Simulation summary

Formula & Symmetry & Theory & Volume [Å³/atom] \\
\hline
rhombohedral In$_{3}$B$_{2}$As$_{5}$ & #160 & PBEsol & 22.1 \\